r²SCAN predicts that V7Mo2 (space group C2/m) has a calculated bandgap of 0.0 eV. PBEsol+D3(BJ) gives RbSnCl3 (space group P21/m) a calculated bandgap of 3.0 eV.